Calculated properties

[PBE] CsPbF₂I in Pmmm: mean electron mass = 0.48 m_e
[PBE] ordered Hf₀.₇₅Zr₀.₂₅O₂ in P1, (001) biaxial strain, ε = -1.5% (remark: doubtful): mean electron mass = 1.65 m_e
[PBE+D3(BJ)] InGaZnO₄ in R3m, +0.5% strain applied along the [112̄0] axis: mean electron mass = 0.18 m_e; vs experiment: unstrained InGaZnO4 (amorphous): electron mass 0.34 m_e
[rev-vdW-DF2] ordered KSnP₀.₅Sb₀.₅ in P3m1: mean electron mass = 0.52 m_e
[PBEsol] ordered InGa₀.₅Al₀.₅O₃ in P6̄m2, at 2 GPa: mean electron mass = 0.25 m_e
[PBE] ScGaO3 in Cm: mean electron mass = 0.40 m_e
[PBEsol] ordered Ba₀.₅Sr₀.₅TiO₃ in Amm2: mean electron mass = 0.62 m_e
[LDA] AlB₅N₄P₂ in Cm: mean electron mass = 0.97 m_e